According to VASP (PBE), C solute in (001)-oriented Si (−4% strain) in contact with I at Δμ = −0.35 eV has a surface energy γ of 0.801 J/m², an average surface stress f of -0.756 N/m, a distance in Δμ to the closest phase boundary of 0.28 eV and a seg. energy of -0.221 eV.